With r2SCAN, we obtain for Rb₂AgLaCl₆ (Fm-3m) (+0.75% (110) biaxial strain) a cell volume per atom of 33 Å^3/atom. Calculations on KGdSeS (P2/m) with HSE06 yield a S-wave velocity of the polycrystalline material of 2.401 km/s and an elastic Debye temperature θD of 259.8 K.